An O atom (bonded to 1 Ga and 3 Zn; 3.60 Å from the defect) at interstitial H (charge -1; as a hydroxyl; nearest metals Zn at 2.3 Å, In at 2.6 Å, Ga at 2.7 Å, In at 2.8 Å and Ga at 2.8 Å) in amorphous In-Ga-Zn-O (In:Ga:Zn = 1:1:4) was studied in r2SCAN (remark: such values missed their lab check; a learned potential made the glass; it may ionize in a larger cell; metals trap two of the electrons, and in HSE06 such forms are almost never as stable as charge +1), where its ¹⁷O quadrupolar coupling constant C_Q equals 2.73 MHz and its quadrupole asymmetry parameter η equals 0.71. An O atom (bonded to 3 Zn; 3.00 Å from the defect) at an O vacancy holding one H (charge -1; as H on metal; the missing O was bonded to 1 In and 2 Zn; nearest metals In at 1.7 Å, Zn at 1.8 Å, Zn at 1.9 Å, Zn at 2.5 Å and Zn at 3.2 Å) in low-density a-InGaZnO$_{4}$ (ρ = 5.24 g/cm³) was studied in r2SCAN (remark: such values missed their lab check; a learned potential made the glass; metals trap two of the electrons, and in HSE06 such forms are almost never as stable as charge +1), where its ¹⁷O quadrupolar coupling constant C_Q equals 3.98 MHz and its quadrupole asymmetry parameter η equals 0.31. An O atom (of a hydroxyl; neighbours Ga at 1.85 Å (which has 4 O), Ga at 2.10 Å (5 O); H at 0.978 Å; 0.98 Å from the defect) at interstitial H (charge -1; as a hydroxyl; nearest metals Ga at 2.4 Å, Ga at 2.6 Å, Ga at 2.7 Å, Ga at 2.8 Å and Ga at 2.9 Å) in Ga$_{2}$O$_{3}$ in the amorphous state was studied in HSE06 on r2SCAN geometries (remark: such values missed their lab check; a learned potential made the glass; metals trap two of the electrons, and in HSE06 such forms are almost never as stable as charge +1; includes a lasting rearrangement of the glass; the sign means little, as η is near 1), where its ¹⁷O quadrupolar coupling constant C_Q equals -5.53 MHz and its quadrupole asymmetry parameter η equals 0.93. Within HSE06 on r2SCAN geometries, an O atom (bonded to 1 In and 2 Zn; 3.63 Å from the defect) at an O vacancy (charge +2; the missing O was bonded to 2 In, 1 Ga and 1 Zn; nearest metals Ga at 2.1 Å, In at 2.4 Å, In at 2.5 Å, Zn at 2.7 Å and In at 3.0 Å) in amorphous In-Ga-Zn-O (In:Ga:Zn = 4:2:3) (remark: such values missed their lab check; a learned potential made the glass) is found to have a ¹⁷O quadrupolar coupling constant C_Q of 5.71 MHz. An O atom (bonded to 1 In, 1 Ga and 1 Zn at 1.81 to 2.11 Å) in amorphous In-Ga-Zn oxide (In:Ga:Zn = 1:3:2) (defect-free, quenched sample 2) was studied in r2SCAN (remark: such values missed their lab check; a learned potential made the glass), where its ¹⁷O quadrupolar coupling constant C_Q equals 2.84 MHz and its quadrupole asymmetry parameter η equals 0.66. Within r2SCAN, an O atom (bonded to 4 In; 3.69 Å from the defect) at an O vacancy holding two H (charge +2; as one H on metal and a hydroxyl; the missing O was bonded to 4 In; nearest metals In at 1.9 Å, In at 2.2 Å, In at 2.3 Å, In at 2.5 Å and In at 3.7 Å) in In$_{2}$O$_{3}$ in the amorphous state (remark: such values missed their lab check; a learned potential made the glass) is found to have a ¹⁷O quadrupolar coupling constant C_Q of 2.38 MHz and a quadrupole asymmetry parameter η of 0.50. An O atom (bonded to 3 In; 3.27 Å from the defect) at an O vacancy holding one H (charge +1; as H on metal; the missing O was bonded to 1 In, 1 Ga and 1 Zn; nearest metals Ga at 1.8 Å, In at 2.3 Å, Zn at 2.6 Å, Ga at 3.3 Å and Zn at 3.5 Å) in amorphous In-Ga-Zn-O (In:Ga:Zn = 2:1:1) was studied in LAK on r2SCAN geometries (remark: such values missed their lab check; a learned potential made the glass), where its ¹⁷O quadrupolar coupling constant C_Q equals 4.07 MHz. An O atom (neighbours Zn at 1.90 Å (which has 4 O), Zn at 1.99 Å (4 O), Zn at 2.01 Å (4 O), Zn at 2.05 Å (4 O); 2.31 Å from the defect) at interstitial H (charge -1; as H on metal; nearest metals Zn at 1.8 Å, In at 1.9 Å, Zn at 2.0 Å, Zn at 3.0 Å and In at 3.1 Å) in amorphous In-Zn oxide (In:Zn = 1:1) was studied in r2SCAN (remark: such values missed their lab check; a learned potential made the glass; it may ionize in a larger cell; usually not the lowest form at this charge; the sign means little, as η is near 1), where its ¹⁷O quadrupolar coupling constant C_Q equals -2.33 MHz and its quadrupole asymmetry parameter η equals 0.98. An O atom (bonded to 3 Ga; 3.57 Å from the defect) at interstitial H (charge -1; as a hydroxyl; nearest metals Ga at 2.5 Å, Ga at 2.5 Å, Ga at 2.7 Å, Ga at 3.0 Å and Ga at 3.1 Å) in amorphous indium gallium oxide with an atomic In:Ga ratio of 1:5 was studied in LAK on r2SCAN geometries (remark: such values missed their lab check; a learned potential made the glass; metals trap two of the electrons, and in HSE06 such forms are almost never as stable as charge +1; includes a lasting rearrangement of the glass), where its ¹⁷O quadrupolar coupling constant C_Q equals 7.08 MHz. Within LAK on r2SCAN geometries, an O atom (bonded to 2 In and 2 Zn; 3.62 Å from the defect) at an O vacancy holding two H (charge +2; as one H on metal and a hydroxyl; the missing O was bonded to 3 In and 1 Zn; nearest metals Zn at 1.9 Å, In at 2.0 Å, In at 2.3 Å, In at 2.9 Å and Zn at 3.7 Å) in amorphous In-Ga-Zn-O (In:Ga:Zn = 1:1:2) (remark: such values missed their lab check; a learned potential made the glass) is found to have a ¹⁷O quadrupolar coupling constant C_Q of 2.16 MHz. Within LAK on r2SCAN geometries, an O atom (bonded to 1 In and 3 Ga; to 1 In and 2 Ga without the defect; 2.70 Å from the defect) at an O vacancy (charge +2; the missing O was bonded to 1 In and 2 Ga; nearest metals Ga at 2.1 Å, Ga at 2.3 Å, Ga at 2.5 Å, In at 2.9 Å and Ga at 2.9 Å) in amorphous In-Ga-Zn-O (In:Ga:Zn = 1:4:1) (remark: such values missed their lab check; a learned potential made the glass) is found to have a ¹⁷O quadrupolar coupling constant C_Q of 4.25 MHz. An O atom (bonded to 4 Zn at 1.95 to 2.09 Å) in amorphous gallium zinc oxide with an atomic Ga:Zn ratio of 1:5 (pristine structure from quench run 2) was studied in r2SCAN (remark: such values missed their lab check; a learned potential made the glass; the sign means little, as η is near 1), where its ¹⁷O quadrupolar coupling constant C_Q equals -2.01 MHz and its quadrupole asymmetry parameter η equals 0.98. An O atom (bonded to 4 Zn; 3.61 Å from the defect) at interstitial H (charge -1; as H on metal; nearest metals Ga at 1.5 Å, Zn at 2.2 Å, Zn at 2.3 Å, Zn at 2.9 Å and Zn at 3.4 Å) in amorphous gallium zinc oxide with an atomic Ga:Zn ratio of 1:2 was studied in r2SCAN (remark: such values missed their lab check; a learned potential made the glass; usually not the lowest form at this charge), where its ¹⁷O quadrupolar coupling constant C_Q equals -2.08 MHz and its quadrupole asymmetry parameter η equals 0.84. An O atom (bonded to 4 In; 3.04 Å from the defect) at an O vacancy holding two H (charge +2; as one H on metal and a hydroxyl; the missing O was bonded to 3 In; nearest metals In at 2.1 Å, In at 2.1 Å, In at 2.3 Å, In at 3.4 Å and In at 3.6 Å) in amorphous indium zinc oxide with an atomic In:Zn ratio of 5:1 was studied in LAK on r2SCAN geometries (remark: such values missed their lab check; a learned potential made the glass; includes a lasting rearrangement of the glass), where its ¹⁷O quadrupolar coupling constant C_Q equals -1.21 MHz. Within LAK on r2SCAN geometries, an O atom (neighbours Zn at 1.90 Å (which has 5 O), Zn at 1.96 Å (4 O), In at 2.11 Å (6 O), In at 2.33 Å (5 O); 2.55 Å from the defect) at an O vacancy holding two H (charge 0; as two H on metals; the missing O was bonded to 1 In, 2 Ga and 1 Zn; nearest metals Zn at 1.9 Å, Ga at 2.0 Å, In at 2.2 Å, Ga at 3.0 Å and Ga at 3.2 Å) in amorphous In-Ga-Zn-O (In:Ga:Zn = 1:2:1) (remark: such values missed their lab check; a learned potential made the glass; includes a lasting rearrangement of the glass) is found to have a ¹⁷O quadrupolar coupling constant C_Q of 1.79 MHz and a quadrupole asymmetry parameter η of 0.73. Within HSE06 on r2SCAN geometries, an O atom (bonded to 1 In and 3 Zn at 1.96 to 2.24 Å) in amorphous In-Ga-Zn-O (In:Ga:Zn = 5:1:3) (pristine structure from quench run 3) (remark: such values missed their lab check; a learned potential made the glass) is found to have a ¹⁷O quadrupolar coupling constant C_Q of 3.38 MHz.